At the DFT (PBEsol) level, the band of the twist of CH2 bonded to C and three Ru (mixed with the rock of CH3 bonded to C; one mode per cell) at the reacting site before the step Et* → CH2=CH2* + H* (earlier: Et is adsorbed alone) on Ru(0001) (clean) (supercell cross-section 1.0 nm²) (remark: not checked against measurements) shows an IR band intensity per simulation cell (electric field along the surface normal) of 0.0 km/mol.
According to rev-vdW-DF2, the band of the Ge-H stretch of GeH bonded to three Si (one mode per cell) at the reacting site after the step H2O(g) → OH* + H* (at the two atoms of one dimer (bare Si and bare Ge)) on otherwise H-covered Si(001)-2×1 (2.4 nm² cell) (remark: not checked against measurements; the product may have lower forms) has an IR band intensity per simulation cell (electric field along the surface normal) of 23 km/mol.
At the rev-vdW-DF2 level, the band of the Mo-O stretch of O bonded to Mo (one mode per cell) at the reacting site before the step MoO2Cl* → MoO2* + Cl* (earlier: MoO2Cl2 dissociates at its bond to Cl) on bare Ge(100), with buckled dimers (p(2×2)) (1.3 nm² cell) (remark: not checked against measurements) shows an IR band intensity per simulation cell (electric field along the surface normal) of 0.6 km/mol.
At the r2SCAN+rVV10 level, the band of the O-H stretch of weakly hydrogen-bonded OH bonded to Si (one mode per cell) at the reacting site before the step O-HfCl3* + tBuOH → O-HfCl2(OtBu)* + HCl (earlier: HfCl4 binds at O-H and loses Cl as HCl) on OH-terminated α-cristobalite SiO₂(101) with 4.9 single Si-OH groups per nm² (supercell cross-section 1.6 nm²) (remark: not checked against measurements) shows an IR band intensity per simulation cell (electric field along the surface normal) of 2.7 km/mol.
At the r2SCAN+rVV10 level, the band of the O-H stretch of weakly hydrogen-bonded OH bonded to three La (the higher in wavenumber of 2 such; one mode per cell) at the reacting site before the step O-H* + O-HfCl3* → (O)2HfCl2* + HCl (earlier: HfCl4 binds at O-H and loses Cl as HCl) on hydroxylated (0001) face of La₂O₃ in the hexagonal phase with an areal density of 10.0 OH per nm² (supercell cross-section 1.2 nm²) (remark: not checked against measurements; one of several forms of this termination) shows an IR band intensity per simulation cell (electric field along the surface normal) of 22 km/mol.
According to DFT (PBEsol), the band of the C-H stretch of CH3 bonded to O (the 2nd highest in wavenumber of 3 such; one mode per cell) at the reacting site before the step OMe* + H* → MeOH (earlier: MeOH dissociates at a bond to H) on Ir(111) (clean) (supercell cross-section 1.0 nm²) (remark: not checked against measurements) has an IR band intensity per simulation cell (electric field along the surface normal) of 6.6 km/mol.
According to DFT (PBEsol), the band of the antisymmetric deformation of CH3 bonded to In (4 modes per cell) at the reacting site after the step O-H* + InMe3 → O-InMe2* + CH4 on (-111) facet of monoclinic HfO₂ hydroxylated to 2.3 terminal and 2.3 bridging OH sites per nm² (supercell cross-section 1.3 nm²) (remark: not checked against measurements; another conformer than in r2SCAN+rVV10; noisy force constants; the product may have lower forms; rough, from few k-points) has a per-cell infrared absorption intensity summed over x and y in the surface plane of 2.7 km/mol.
At the r2SCAN+rVV10 level, the band of the umbrella of CH3 bonded to N (mixed with the antisymmetric deformation of CH3 bonded to N; 2 modes per cell) at the reacting site after the step SiMe3(NMe2) → SiMe3* + NMe2* on O/Mo(110) (2×1), 0.5 ML in threefold hollow sites (supercell cross-section 1.1 nm²) (remark: not checked against measurements; the product may have lower forms) shows an IR band intensity per simulation cell (electric field along the surface normal) of 0.3 km/mol.
At the rev-vdW-DF2 level, the band of the symmetric Mo-O stretch of O bonded to Mo (one mode per cell) at the reacting site before the step O-H* + O-MoO2Cl* → (O)2MoO2* + HCl (earlier: MoO2Cl2 binds at O-H and loses Cl as HCl) on amorphous InGaZnO₄ slab bearing 6.9 OH per square nanometer of surface (supercell cross-section 1.2 nm²) (remark: not checked against measurements; one small patch, and a learned potential made the glass) shows an IR band intensity per simulation cell (electric field along the surface normal) of 33 km/mol.
According to DFT (PBEsol), the band of the rock of CH3 bonded to N (mixed with the antisymmetric N-C stretch of CH3 bonded to N; the 3rd highest in wavenumber of 3 such; 6 modes per cell) at the reacting site after the step N-H* + Hf(NMe2)4 → N-Hf(NMe2)3* + HNMe2 on AlN(10-10), with one NH2 on each top Al and one H on each top N (0.9 nm² cell) (remark: not checked against measurements; the product may have lower forms; rough, from few k-points) has a per-cell infrared absorption intensity summed over x and y in the surface plane of 6.0 km/mol.
At the rev-vdW-DF2 level, the band of the symmetric N-C stretch of CH3 bonded to N (mixed with the rock of CH3 bonded to N; the higher in wavenumber of 2 such; one mode per cell) at the reacting site after the step SiMe2(NMe2)2 → SiMe2(NMe2)* + NMe2* on α-Al₂O₃(0001) surface without adsorbates (supercell cross-section 1.4 nm²) (remark: not checked against measurements; other bonds also changed, which the equation doesn't show; the product may have lower forms) shows an IR band intensity per simulation cell (electric field along the surface normal) of 45 km/mol.
According to r2SCAN+rVV10, the band of the bend of CH bonded to two C and Ru (the 4th highest in wavenumber of 4 such; 5 modes per cell) at the reacting site after the step N-H* + RuCp2 → N-Ru(C5H5)* + CpH on β-Si₃N₄(0001) surface terminated with 6.0 NH₂ and 6.0 NH per nm² (supercell cross-section 1.5 nm²) (remark: not checked against measurements; the product may have lower forms) has an IR band intensity per simulation cell (electric field along the surface normal) of 36 km/mol.
At the r2SCAN+rVV10 level, the band of the wag of NH2 bonded to Ga (2 modes per cell) at the reacting site before the step N-H* + SiMe3(NMe2) → N-SiMe3* + HNMe2 on (10-10) surface of GaN with one NH₂ group bonded to each outermost gallium and one hydrogen atom to each outermost nitrogen (supercell cross-section 1.0 nm²) (remark: not checked against measurements) shows an IR band intensity per simulation cell (electric field along the surface normal) of 10 km/mol.
At the DFT (PBEsol) level, the band of the skeletal bend at Mo bonded to Cl and four O (mixed with the skeletal bend at Ga bonded to Cl and three O; one mode per cell) at the reacting site after the step MoO2Cl2 → MoO2Cl* + Cl* on clean (010) surface of the β polymorph of Ga₂O₃ (supercell cross-section 1.4 nm²) (remark: not checked against measurements; other bonds also changed, which the equation doesn't show; the product may have lower forms; less sure, as it couples to atoms that were held; rough, from few k-points) shows a per-cell infrared absorption intensity summed over x and y in the surface plane of 50 km/mol.